## Pd₃SrSb in Imma
r2SCAN results
volume: 22.7 Å³ per atom